Crystal; Space group; Case; Theory; DOS near E_F (about ±0.2 eV) [states/eV per atom]
YGa2; P6/mmm; (11-20) surface, 12.7 Å film; DFT (r2SCAN); 0.544